HgZnSeTe (Pmn21) by MGGAC => theoretical minimum direct energy gap 0.925 eV
S$_2$Sc$_2$Te (Immm) by rSCAN => theoretical minimum direct energy gap 1.565 eV
CdIn$_2$O$_6$Si (R3), +4.5% [0001] uniaxial strain, lateral dimensions fixed by HSE06 hybrid DFT => theoretical minimum direct energy gap 2.680 eV
PtS (P4$_2$/m) by HSE06 hybrid DFT => theoretical minimum direct energy gap 1.370 eV [measured: PtS (tetragonal, B17, P42/mmc): optical gap 0.8 eV (polycrystal)]